First-principles data

## α-cristobalite SiO2(101) surface with 4.9 single silanol groups per nm², band of the Si-O stretch of O bonded to Hf and Si (mixed with the Hf-O stretch of O bonded to Hf and Si; one mode per cell) at the reacting site before the step O-HfCl3* + MeNH2 → O-HfCl2(NHMe)* + HCl (earlier: HfCl4 binds at O-H and loses Cl as HCl), supercell cross-section 1.6 nm²
DFT-PBEsol results
remark: not checked against measurements
IR intensity per cell from the dynamic dipole normal to the surface: 370 km/mol